According to rev-vdW-DF2//r²SCAN+rVV10, the reaction MoOCl4 → MoOCl3* + Cl* at a full inhibitor layer of 3-hexyne (bound by hexyne → C6H9* + ½ H2; 3.3 per nm²), less one molecule per cell, on bare Mo(110) slab (1.54 nm² cell) (remark: not checked against measurements; other bonds change too) has a reaction energy from the separated reactants to the adsorbed products of -5.43 eV.

According to RPBE//rev-vdW-DF2, the reaction Ru(C2H5)Cp(CO)2* → Ru(CH3CH)Cp(CO)2* + H* on Ru(10-11) (remark: this method puts whole depositions too far uphill) has a surface reaction energy ΔE, each adsorbate in its own cell of -1.14 eV.